Calculated properties

Q: What does HSE06-D3(BJ)//r2SCAN+rVV10 with a CCSD(T) cluster correction give for the etch step (*O)3SiCl + HF(g) + HF(g) → (*O)2SiClF + *OH + HF(g) (HF breaking the Si-O back bond, with a second HF as the proton's relay) on α-cristobalite SiO2(101) with a surface chlorine density of 4.9 nm⁻² (1.63 nm² cell) (remark: not checked against measurements)?
A: The co-adsorption energy of both molecules before reaction (negative if bound) is -0.48 eV, the reaction energy (from the separated reactants to the separated products) is 0.66 eV and the reaction energy (from the separated reactants to the adsorbed products, before desorption) is 0.51 eV.

Task: estimate the r2SCAN+rVV10 result for the reaction N-Zr(NEtMe)3* + NH3 + NH3 → N-Zr(NH2)(NEtMe)2* + HNEtMe + NH3 (co-reactant's ligand exchange; following N-H* + Zr(NEtMe)4 → N-Zr(NEtMe)3* + HNEtMe; the grafted Zr is bonded to one NH and one NH2 of the surface) on (0001)-oriented beta-Si3N4 with surface concentrations of 6.0 NH2/nm2 and 6.0 NH/nm2 (1.50 nm² cell) (remark: not checked against measurements; includes a rearrangement of the surface).
Answer: co-adsorption energy of both molecules before reaction (negative if bound) -1.04 eV

Task: estimate the HSE06-D3(BJ)//r2SCAN+rVV10 result for the etch step *AlF + *O + HF(g) + HF(g) → *AlF-F + *O-H + HF(g) (HF splitting its H-F bond over AlF and O, with a second HF as the proton's relay) on amorphous Al2O3 with a surface F coverage of 7.2 nm⁻² (at a site with one Al that starts bonded to F at 1.78, O at 1.80, O at 1.88, O at 1.88 and O at 1.88 Å, 1.11 nm² cell) (remark: not checked against measurements; one patch of a glass that a learned potential made; one site of one small amorphous model; the surface is metastable, as it has a lower form).
Answer: co-adsorption energy of both molecules before reaction (negative if bound) -1.98 eV, reaction energy (from the separated reactants to the separated products) -0.94 eV and reaction energy (from the separated reactants to the adsorbed products, before desorption) -1.76 eV

Task: estimate the HSE06-D3(BJ)//r2SCAN+rVV10 result for the etch step *Al + *NH + HF(g) + NH3(g) → *Al-F + *NH-H + NH3(g) (HF splitting its H-F bond over Al and NH, with NH3 as the proton's relay) on (10-10) surface of AlN with one NH2 bonded to each outermost aluminum atom and one H to each outermost nitrogen atom (0.93 nm² cell) (remark: not checked against measurements).
Answer: co-adsorption energy of both molecules before reaction (negative if bound) -1.10 eV

Q: What does RPBE//r2SCAN+rVV10 give for the etch step *Zr + *OH + HCl(g) + H2O(g) → *Zr-Cl + H2O(g) + H2O(g) (HCl turning OH into H2O, with H2O as the proton's relay) on hydroxylated monoclinic ZrO2(-111) with 2.3 terminal OH, 2.3 bridging OH and 2.3 H2O per nm² (1.33 nm² cell) (remark: not checked against measurements)?
A: The co-adsorption energy of both molecules before reaction (negative if bound) is -0.22 eV, the reaction energy (from the separated reactants to the separated products) is -0.46 eV, the reaction energy (from the separated reactants to the separated products, at the best site found) is -0.41 eV, the reaction energy (from the separated reactants to the adsorbed products, before desorption) is -0.99 eV and the desorption energy of both gaseous products is 0.54 eV.

Q: What does r2SCAN+rVV10 give for the etch step (*Ge)2(*GeH)Ge(OH) + H2O(g) + H2O(g) → (*Ge)(*GeH)Ge(OH)2 + *GeH + H2O(g) (H2O breaking the Ge-Ge back bond, with a second H2O as the proton's relay) on Ge(100)-(2×1), with one H on each dimer atom (1.28 nm² cell) (remark: not checked against measurements)?
A: The co-adsorption energy of both molecules before reaction (negative if bound) is -1.04 eV, the reaction energy (from the separated reactants to the separated products) is 0.41 eV, the reaction energy (from the separated reactants to the adsorbed products, before desorption) is -0.11 eV and the desorption energy of the gaseous product is 0.52 eV.

Q: What does rev-vdW-DF2//r2SCAN+rVV10 give for the etch step *GaCl + *N + HF(g) + H2O(g) → *GaCl-F + *N-H + H2O(g), where F is shared with Ga and Ga (HF splitting its H-F bond over GaCl and N, with H2O as the proton's relay) on 3/4-ML Cl-covered GaN(0001) (ML = one Cl per top Ga) (at a site where one N atom starts bonded to Ga at 1.93, Ga at 1.94, Ga at 1.95, Ga at 1.98 Å, 1.05 nm² cell) (remark: not checked against measurements; other bonds change too; the polar slab has an unscreened field)?
A: The co-adsorption energy of both molecules before reaction (negative if bound) is -0.97 eV.

Q: What does r2SCAN+rVV10 give for the etch step (*Si)3Si(CH3) + HF(g) + HF(g) → (*Si)3SiF + CH4(g) + HF(g) (HF replacing CH3, with a second HF as the proton's relay) on silicon (111) with a full monolayer of CH3, one on each top-layer atom (1.15 nm² cell) (remark: not checked against measurements)?
A: The co-adsorption energy of both molecules before reaction (negative if bound) is -0.54 eV, the reaction energy (from the separated reactants to the separated products) is -1.43 eV, the reaction energy (from the separated reactants to the adsorbed products, before desorption) is -1.91 eV and the desorption energy of both gaseous products is 0.48 eV.

Q: What does r2SCAN+rVV10 give for the etch step (*NH)2(*O)SiF + HF(g) + NH3(g) → (*NH)2SiF2 + *OH + NH3(g) (HF breaking the Si-O back bond, with NH3 as the proton's relay) on NH2/OH/NH-terminated a-Si2N2O (1.7, 3.4 and 3.4 groups/nm², respectively) (at the Si that starts bonded to F at 1.59, O at 1.64, N at 1.69 and N at 1.71 Å, whose 1.64 Å bond breaks, 1.18 nm² cell) (remark: not checked against measurements; a proton is already shared or passed in the adsorbed state; one patch of a glass that a learned potential made; one site of one small amorphous model; the surface is metastable, as it has a lower form)?
A: The co-adsorption energy of both molecules before reaction (negative if bound) is -1.63 eV.

Q: What does RPBE//r2SCAN+rVV10 give for the etch step (*GeH)(*Si)2Si(OH) + H2O(g) + H2O(g) → (*GeH)(*Si)Si(OH)2 + *SiH + H2O(g) (H2O breaking the Si-Si back bond, with a second H2O as the proton's relay) on H-terminated Si0.5Ge0.5(100)-(2×1) with one H per dimer atom (at the Si that starts bonded to O at 1.66, Si at 2.35, Si at 2.36 and Ge at 2.47 Å, whose 2.36 Å bond breaks, 1.22 nm² cell) (remark: not checked against measurements; one random arrangement of the alloy)?
A: The co-adsorption energy of both molecules before reaction (negative if bound) is -0.28 eV, the reaction energy (from the separated reactants to the separated products) is 0.06 eV, the reaction energy (from the separated reactants to the adsorbed products, before desorption) is 0.12 eV and the desorption energy of the gaseous product is -0.06 eV.